Calculated properties

We ran PBEsol on the (001) surface plane of Rh$_{2}$MoO$_{6}$ (P4$_{2}$/mnm, No. 136) (film thickness 13.5 Å) and found that its density of states within about 0.2 eV of the Fermi energy is 0.587 states/eV per atom.

We ran optPBE-vdW on BaZn$_{2}$Bi$_{2}$ (P$\bar{3}$m1, No. 164) and found that its density of states within about 0.2 eV of the Fermi energy is 0.090 states/eV per atom.

When the (010) surface plane of Y$_{6}$N$_{5}$F (C2/m, No. 12) (film thickness 15.5 Å) is calculated with r2SCAN+SOC, the density of states within about 0.2 eV of the Fermi energy is 0.212 states/eV per atom.

When the (010) surface of NbPdSi (Pnma) (5.6 Å film) is calculated with HSE12s, the density of states within about 0.2 eV of the Fermi energy is 0.523 states/eV per atom.

We ran HSE06 on the (101) surface plane of Mg$_{2}$Rh$_{2}$Zn (P4/mbm, No. 127) (film thickness 13.2 Å) (remark: doubtful) and found that its density of states within about 0.2 eV of the Fermi energy is 0.257 states/eV per atom.

When the (110) surface of Ba4Mg5Y (P4/mmm) (11.6 Å film) is calculated with PBEsol, the density of states within about 0.2 eV of the Fermi energy is 1.158 states/eV per atom.

When the (110) surface plane of SrAu$_{3}$Sn$_{2}$ (C2/m, No. 12) (film thickness 9.2 Å) is calculated with HISS, the density of states within about 0.2 eV of the Fermi energy is 0.266 states/eV per atom.

We ran rMS-RPBEl on the (10-10) surface of Y3CoAl3Sn2 (P-62m) (18.6 Å film) and found that its density of states within about 0.2 eV of the Fermi energy is 0.391 states/eV per atom.

We ran PBEsol on the (101) surface plane of MgTaN$_{2}$ (I4$_{1}$/amd, No. 141) (film thickness 11.5 Å) and found that its density of states within about 0.2 eV of the Fermi energy is 0.275 states/eV per atom.

We ran HSE06 on the (010) surface plane of Sc$_{6}$GeS$_{5}$ (C2/m, No. 12) (film thickness 16.5 Å) and found that its density of states within about 0.2 eV of the Fermi energy is 0.396 states/eV per atom.

When the (11$\bar{2}$0) surface plane of PdTe (palladium monotelluride) (R3m, No. 160) (film thickness 5.5 Å) is calculated with r2SCAN+rVV10, the density of states within about 0.2 eV of the Fermi energy is 0.486 states/eV per atom.

We ran r2SCAN+D4 on the (11$\bar{2}$0) surface plane of LuLaO$_{2}$ (R$\bar{3}$m, No. 166) (film thickness 6.7 Å) and found that its density of states within about 0.2 eV of the Fermi energy is 0.470 states/eV per atom.

We ran HSE06 on the (0001) surface plane of MgPd$_{3}$Au$_{3}$ (P6$_{3}$/m, No. 176) (film thickness 9.3 Å) and found that its density of states within about 0.2 eV of the Fermi energy is 0.200 states/eV per atom.

When the (010) surface plane of Hf$_{2}$MoPtSi$_{2}$ (Pmc2$_{1}$, No. 26) (film thickness 15.4 Å) is calculated with SCAN+rVV10, the density of states within about 0.2 eV of the Fermi energy is 0.710 states/eV per atom.

We ran optPBE-vdW on TaNb$_{2}$W$_{3}$ (P4/mmm, No. 123) and found that its density of states within about 0.2 eV of the Fermi energy is 0.676 states/eV per atom.

We ran rev-vdW-DF2 on a (110) film of Ca2YZn3 (about 8 Å thick) and found that its density of states within about 0.2 eV of the Fermi energy is 1.009 states/eV per atom.

We ran HSE06 on the (10-10) surface of BaLa2Se3 (P-3m1) (7.5 Å film) and found that its density of states within about 0.2 eV of the Fermi energy is 0.690 states/eV per atom.

We ran r2SCAN+rVV10 on the (001) surface plane of CrIr$_{2}$ (Cmcm, No. 63) (film thickness 4.2 Å) and found that its density of states within about 0.2 eV of the Fermi energy is 1.227 states/eV per atom.

We ran PBEsol on the (10$\bar{1}$0) surface plane of Ti$_{3}$Pd$_{3}$Ge$_{2}$Si (P$\bar{6}$2m, No. 189) (film thickness 22.6 Å) and found that its density of states within about 0.2 eV of the Fermi energy is 0.709 states/eV per atom.

We ran BLYP on Ag$_{4}$Al (I4/m, No. 87) and found that its density of states within about 0.2 eV of the Fermi energy is 0.279 states/eV per atom.

We ran HSE06 on a (11$\bar{2}$0)-oriented slab of ScPdSi (around 11 Å in thickness, indices relative to the ordered structure's axes, outermost Pd exchanged for Ni) and found that its density of states within about 0.2 eV of the Fermi energy is 0.344 states/eV per atom.

We ran WC on CaRh$_{2}$GaGe (I4mm, No. 107) and found that its density of states within about 0.2 eV of the Fermi energy is 0.422 states/eV per atom.

We ran PBEsol on the (001) surface plane of In$_{3}$Se$_{2}$S$_{2}$ (C2/m, No. 12) (film thickness 6.6 Å) and found that its density of states within about 0.2 eV of the Fermi energy is 0.298 states/eV per atom.

When the (110) surface plane of AgCu$_{2}$ (I4/mmm, No. 139) (film thickness 9.6 Å) is calculated with r²SCAN, the density of states within about 0.2 eV of the Fermi energy is 0.254 states/eV per atom.